Q: What does r²SCAN give for an O atom (bonded to 2 In and 2 Zn at 1.97 to 2.19 Å) in melt-quenched amorphous InGaZnO<sub>4</sub> (quench rate 270 K/ps) (sample 5, generated by quenching, no defect introduced) (remark: such values missed their lab check; a learned potential made the glass)?
A: The NQCC C_Q for ¹⁷O is -1.88 MHz and the electric-field-gradient (EFG) asymmetry η is 0.45.

Q: What does GGA-PBEsol give for perovskite BaZrO3 ((111) film at -2% biaxial strain, space group P-1, pseudocubic axes a ≤ b ≤ c) (remark: the same calculation in r2SCAN+rVV10 missed its lab check; r2SCAN+rVV10 missed a lab check of how strain shifts anatase's soft mode)?
A: The wavenumber of the soft transverse optical phonon polarised along a is 112 1/cm, the wavenumber of the soft transverse optical phonon polarised along b is 112 1/cm, the c-axis soft-mode frequency is 124 1/cm, the soft-mode share of the a-axis lattice permittivity is 0.32, the soft-mode share of the b-axis lattice permittivity is 0.16 and the relative contribution of the soft mode to the lattice dielectric constant along c is 0.31.

Task: estimate the ωB97X-D3(BJ) result for the transition state of the gas-phase protolysis Pt(CH3)3Cp + HCOOH → Pt(HCOO)(CH3)2Cp + CH4 (on the singlet potential energy surface).
Answer: abs(ν<sub>imag</sub>) 1348 1/cm and q<sub>Hirshfeld</sub> (first reactant fragment) 0.13 e

Task: estimate the HSE06 ΔSCF on r2SCAN+rVV10 geometries result for a surface Ge atom (bonded to 4 Ge, and to Mo of the adsorbate; 1.8 Å below the adsorbate-free surface's top heavy atom) beside the adsorbed product of the step MoO2Cl2 → MoO2Cl* + Cl* on p(2×2) asymmetric-dimer reconstruction of clean Ge(100) (surface concentration Γ = 0.78 nm⁻²) (remark: its lab check passed, but had no case like this; a 3p hole stands in for the 3d one; the product may have lower forms).
Answer: Ge 3d5/2 core-level binding energy (CLBE, from the surface's pre-adsorption vacuum level, aligned to one measured peak) 33.85 eV and ΔE<sub>B</sub>(Ge 3d5/2) relative to the substrate line 0.02 eV

Q: What does rev-vdW-DF2 give for the reaction Ta((CH3)3CN)(N(CH3)2)2* → Ta((CH3)3CN)(N(CH3)2)* + N(CH3)2* on Si-terminated TaSi2(10-12) (remark: this method puts whole depositions too far uphill)?
A: The reaction energy with each species adsorbed separately is -0.66 eV.

Q: What does RPBE + Boltzmann transport with electron-phonon scattering give for Li<sub>2</sub>MgTl (space group Fm-3m, No. 225) (remark: the same calculation in r2SCAN missed its lab check)?
A: The electron-phonon resistivity ρ<sub>e</sub>-ph at T = 295 K is 12.9 μΩ-cm and the carrier mean free path of the electrons at 295 K, as the ρλ product over the electron-phonon resistivity is 8.97 nm.

Q: What does r2SCAN+rVV10 give for 3-hexyne adsorbed on bare Cu(111) (coverage 0.67 per nm², intact)?
A: The sum of the net atomic Bader charges over the adsorbate is -0.61 e and the change in work function on adsorption (ΔΦ) is -0.62 eV.

Q: What does ωB97M(2)//PBE0-D3(BJ) give for the gas-phase reaction Pt(CO)3(CNMe) → Pt(CO)3 + CNMe (CNMe: methyl isocyanide) (remark: not checked against measurements)?
A: The enthalpy of bond dissociation at 298 K is 79.6 kJ/mol.

Q: What does PBEsol on r2SCAN geometries give for the ruthenium vacancy at the unstable stacking fault (USF) on (0001) for a slip vector of 1/3[1-100] in ruthenium (Ru) (space group P6<sub>3</sub>/mmc, No. 194) (remark: not checked against measurements; the reference site may not be converged)?
A: The segregation energy at the site closest to the fault plane (negative = bound) is -0.610 eV.

Task: estimate the HSE result for a Si dangling bond (backed by three Si, a centre of the Pb family) near the interface of SiO2 on Si(001) under 1.5% biaxial compression (0.9 Å into the Si from interface 1) (remark: one site in one model; shallow levels aren't counted).
Answer: q(E<sub>F</sub> = E<sub>VBM</sub>), Si 0.00 e and stable charge q with the Fermi energy at the bottom of the Si conduction band -1 e

Q: What does r2SCAN+rVV10 with PBEsol's Born charges and ε∞ give for TiO<sub>2</sub> (rutile) ((101) film at +1% biaxial strain, space group P1, the ideal rutile cell's axes, single domain at 0 K and fixed strain) (remark: this method missed its lab check; its symmetry isn't settled; undoped rutile TiO2 comes out much too soft)?
A: The out-of-plane dielectric constant between fields of ±1 MV/cm is 310, the out-of-plane polarization change ΔP<sub>⊥</sub> under a field of 1 MV/cm applied in the stiffer sense is 27.38 μC/cm² and the out-of-plane energy storage density at 1 MV/cm (stiffer polarity) is 11.52 J/cm³.

Task: estimate the r2SCAN+rVV10 result for the reaction Mo(NtBu)2(NMe2)2 → Mo(NtBu)2(NMe2)* + NMe2* (Mo(NtBu)2(NMe2)2 = bis(tert-butylimido)bis(dimethylamido)molybdenum) at a full inhibitor layer of bis(dimethylamino)dimethylsilane (bound by SiMe2(NMe2)2 → SiC4H12N* + C2H6N*; 1.1 per nm²), less one molecule per cell, on bare TiN(100) (1.78 nm² cell) (remark: not checked against measurements; an unconfirmed saddle).
Answer: apparent activation energy relative to the separated reactants -1.90 eV, activation energy E<sub>a</sub> referenced to the adsorbed state 1.70 eV and TS energy on the inhibited surface relative to that on the uninhibited surface, each at its best site 1.12 eV

Q: What does RPBE//rev-vdW-DF2 give for the reaction MoO2Cl2* + Si* → MoO2Cl* + SiCl* on Si-terminated tetragonal MoSi2(112) precovered with 12.1 O per nm² (lateral cell area: 1.24 nm²) (remark: this method puts whole depositions too far uphill; the surface itself rearranges; an adsorbed state may be short-lived; it may split as it lands; the layer rearranges into a higher form than its reference, and a lower one may exist; the layer rearranges into a lower form than its reference; the layer has a lower arrangement that the search missed; may include a further rebuilding of the surface)?
A: The reaction energy with each species adsorbed separately is 1.18 eV.

Q: What does G0W0 from r2SCAN + r2SCAN relaxation energies give for a niobium dopant on a silicon site in alpha-quartz silica (remark: less sure for a partly filled d or f shell; a charge may not be stable; the host's gap may be too narrow; not converged with the cell's size; not checked against measurements)?
A: The transition level ε(0/-) measured from the VBM is 7.83 eV and the transition level ε(-/2-) measured from the VBM is 7.91 eV.

Task: estimate the r2SCAN on r2SCAN+rVV10 geometries result for W in place of Hf at the 180° domain wall on (100) in polar orthorhombic (Pca21) Hf0.5Zr0.5O2 (with the tetragonal pattern reversed and the polar layers in register, cations ordered in planes that alternate along c, charge +2, defect at (0, 0, 0) of the non-polar parent's cell, one defect per 51 Å² of wall, wall moving with oxygen crossing the cation plane) (remark: not checked against measurements; uncorrected for its images' field, which can attract the wall).
Answer: energy barrier for the domain wall to step through the defect in the easier direction 0.218 eV, domain-wall step barrier through the defect, harder direction 0.305 eV, overall activation energy for the domain wall to cross the defect, easier direction 0.280 eV and overall barrier to wall passage through the defect, higher-barrier direction 0.305 eV

Task: estimate the r2SCAN molecular dynamics result for one impact of a neutral 6.8 eV Xe atom on bare Pt(111) (incident at 30° from the normal, on a line that passes 1.73 Å from Pt at the top and 1.21 Å from Pt at the top, slab at 0 K, depths below the host's highest atom, negative above it) (remark: one trajectory, not a mean).
Answer: projectile depth d(t = 1.3 fs) -4.36 Å, projectile depth d(t = 24 fs) -3.74 Å, projectile depth d(t = 44.4 fs) -3.17 Å, projectile depth d(t = 65 fs) -2.61 Å, projectile depth d(t = 86.6 fs) -2.06 Å and projectile depth d(t = 113.4 fs) -1.64 Å

Q: What does PBE0-D3(BJ)//ωB97X-D3(BJ) give for the gas-phase DI channel e⁻ + GeH<sub>2</sub>(CF<sub>3</sub>) → 2e⁻ + GeH(CF<sub>3</sub>)⁺ + H (remark: not checked against measurements)?
A: The thermodynamic threshold energy at 0 K is 11.61 eV.

Task: estimate the r2SCAN+rVV10 result for H<sub>2</sub>S adsorbate on a bare silicon (100) substrate, p(2×2) buckled-dimer surface (molecularly adsorbed at 0.85 per nm²) (remark: at best metastable, as a reacted form is lower in r2SCAN+rVV10).
Answer: surface deformation energy 0.19 eV, adsorbate deformation energy 0.02 eV, interaction term of the adsorption energy, with adsorbate and surface in their deformed geometries -1.22 eV, nonlocal correlation contribution to the adsorption energy (dispersion) -0.15 eV, change in zero-point energy upon adsorption 0.07 eV and largest harmonic wavenumber of the adsorbed species 2494 1/cm

Q: What does DD-r2SCAN give for the arsenic–vacancy complex (As<sub>Si</sub>–V<sub>C</sub>) in 4H-silicon carbide (space group P6<sub>3</sub>mc, No. 186) (on a hexagonal Si lattice site and a quasi-cubic C lattice site, total spin moment 0 μB in the +3 charge state and 1 μB in the +2 charge state) (remark: the pair isn't bound at some charges; such values missed their lab check)?
A: The full width at half maximum of the emission band at 0 K for electron capture at charge +3 is 0.36 eV.

Q: What does optB86b-vdW give for a parallel bilayer of WSe2 sliding from AbA BcB to AbA CaC stacking (under a vertical pressure of 0.5 GPa, sites lettered from the bottom, anions in capitals) (remark: not checked against measurements)?
A: The lattice parameter fixed to that of the isolated monolayer is 3.297 Å, the change in the electrostatic potential rise from the vacuum below to the vacuum above is 115.7 mV, the switchable 2D polarization (half the absolute change in out-of-plane dipole moment per unit area) is 0.512 pC/m, the second-order 2D elastic constant C<sub>11</sub> of a single sheet is 125.7 N/m and the second-order 2D elastic constant C<sub>12</sub> of a single sheet is 22.8 N/m.

Q: What does r2SCAN ΔSCF on HSE06 geometries give for a Hf atom (bonded to 7 O at 2.05 to 2.23 Å; 6.3 Å into the monoclinic HfO2 from the interface) in a stack of m-HfO<sub>2</sub>(001) on a-SiO<sub>2</sub> (remark: atoms' shifts narrowly missed their lab check; one small model of the interface; the frozen core made Hf's shifts 21% too large in test molecules)?
A: The Hf 4f photoemission peak shift on the binding-energy scale, measured from the mean position inside the monoclinic-phase HfO<sub>2</sub> is -0.08 eV.

Q: What does r²SCAN give for a near-interface Si dangling bond backed by three N, Si<sub>3</sub>N<sub>4</sub> on the polar faces of GaN (5.1 Å into the amorphous Si3N4 from interface 2, the N face, (000-1), of GaN against Si3N4, total charge 0, reaction: among the atoms of Si-H + NH3, a step that breaks Si-H, Si-H and N-H and forms Si-H, Si-H and H-N) (remark: one path at one site in one model; a more direct path may be much lower; only H's modes are counted, with one too many at the saddle; not checked against measurements)?
A: The ZPE correction to the forward barrier (H) is -0.088 eV, the zero-point energy of the transition state minus that of the reactant state, with deuterium is -0.062 eV, the zero-point vibrational energy correction to the reverse activation barrier, ordinary hydrogen (¹H) is -0.088 eV, the ZPE(transition state) − ZPE(final state) for deuterium is -0.062 eV, the ΔE<sub>ZPE</sub> (reaction, H) is 0.000 eV and the reaction-energy shift from zero-point motion for ²H is 0.000 eV.

Task: estimate the r2SCAN-D4//PBE0-D3(BJ) result for the gas-phase reaction Ti(SiH3)Cl3 → TiCl3 + SiH3 (remark: not checked against measurements).
Answer: enthalpy of bond dissociation at 298 K 170.7 kJ/mol

Task: estimate the rev-vdW-DF2 result for Cl_Si in NbSi<sub>2</sub>(10-12) (Si-terminated, top-plane site) (Cl moves off-site on relaxation) (remark: this method missed its lab check on pure metals).
Answer: substitution energy of Cl for Si (Cl referenced to gas-phase HCl minus ½ H<sub>2</sub>, Si to solid Si) -1.00 eV and ΔE<sub>seg</sub> (this site minus the equivalent site at 4.1 Å depth) -3.63 eV

Task: estimate the LAK on r2SCAN geometries result for a Zn atom (bonded to 4 O at 1.94 to 2.13 Å) in amorphous Ga-Zn-O with Ga:Zn = 1:2 (sample 1, generated by quenching, no defect introduced) (remark: such values missed their lab check; a learned potential made the glass).
Answer: C_Q(⁶⁷Zn) 24.9 MHz

Task: estimate the PBE0-D3(BJ)/SMD//B3LYP-D4 with 12 explicit outer waters result for the aqueous equilibrium [Ni(H2O)6]²⁺ + C3H4N2 ⇌ [Ni(C3H4N2)(H2O)5]²⁺ + H2O (ligand, in any protonation state: imidazole) (remark: the same calculation in ωB97M-V/SMD missed its lab check; the method's mean absolute error on like measurements is 2.2 log units).
Answer: log K for binding at 25 °C 4.7

Task: estimate the harmonic transition-state theory on optB88-vdW//rev-vdW-DF2 result for H loss from Mo(N(CH<sub>3</sub>)<sub>2</sub>)4* to give Mo(CH<sub>3</sub>NCH<sub>2</sub>)(N(CH<sub>3</sub>)<sub>2</sub>)3* and H* on Mo(110) in the presence of 9.1 C adatoms per nm² (lateral cell area: 1.75 nm²) (remark: the same calculation in rev-vdW-DF2 missed its lab check on clean surfaces' barriers; the layer has a lower arrangement that the search missed; the surface itself rearranges; counts from the reactant's rearranged layer; may include a further rebuilding of the surface).
Answer: log10 of the reactive uptake coefficient at 300 °C, excluding site blocking by the layer 0.0

Q: What does optB88-vdW//r2SCAN+rVV10 give for the reaction O-H* + CoCp(CO)2 → O-Co(CO)2* + CpH (CoCp(CO)2 = dicarbonyl(cyclopentadienyl)cobalt) on Cu<sub>2</sub>O(100) model of the Cu native oxide, with 5.6 bridging OH sites per nm² (slab cell with a surface area of 1.43 nm²) (remark: not checked against measurements)?
A: The ΔE<sub>r</sub> for forming the adsorbed products from the non-interacting reactants is 0.15 eV and the reaction energy from the separated reactants to the separated products, with the surface annealed is 0.60 eV.

Task: estimate the r2SCAN+rVV10 result for a freestanding (-101)-oriented monoclinic ZrO<sub>2</sub> (P21/c) thin film with a thickness of 8 cation layers (NH<sub>3</sub> adsorbed on both faces, 3 per 35 Å² on each) (remark: not checked against measurements; some molecules are loosely bound and turn easily; sensitive to the arrangement of H).
Answer: interlayer spacing between cation layers 1 and 2 (numbered from the surface with the higher vacuum level) 1.896 Å, interlayer spacing between cation layers 2 and 3 (numbered from the surface with the higher vacuum level) 2.037 Å, interlayer spacing between cation layers 3 and 4 (numbered from the surface with the higher vacuum level) 1.996 Å, interlayer spacing between cation layers 4 and 5 (numbered from the surface with the higher vacuum level) 1.987 Å, interlayer spacing between cation layers 5 and 6 (numbered from the surface with the higher vacuum level) 1.998 Å and interlayer spacing between cation layers 6 and 7 (numbered from the surface with the higher vacuum level) 2.012 Å

Task: estimate the r2SCAN-D4//ωB97X-D3(BJ) result for gaseous CoI(CO)2 (name: dicarbonyliodocobalt) (remark: not checked against measurements; probably a little low, as the bonds to iodine come out too short).
Answer: EA_v 1.73 eV and vertical electron detachment energy of the anion 2.34 eV

Q: What does PBE0-D3(BJ)/SMD//B3LYP-D4 give for Sn–O bond cleavage in Sn(OH)<sub>3</sub>-OSn(OH)<sub>3</sub> (SnO<sub>2</sub> cluster model) by two HF molecules in aqueous solution (pathway with the new ligand coordinating to the metal first, 3 additional explicit waters, preformed etchant complex at 1 mol/L) (remark: this method missed its lab check; the change with temperature is unreliable; the metal has fewer neighbors than in many solids, so may react far more easily than its film; the metal may hold too few waters; ωB97M-V's barriers on metals are below measured ones; forms with a further bridge, which can be much lower, were left out)?
A: The log10 of the pseudo-first-order Eyring rate constant per bond in s⁻¹ at 80 °C and 1 mol/L preassociated etchant is 3.4.

Task: estimate the r²SCAN result for indium interstitial in amorphous Al<sub>2</sub>O<sub>3</sub> (E<sub>F</sub> at midgap) (remark: not checked against measurements; a learned potential made the glass).
Answer: preferred charge state 1 e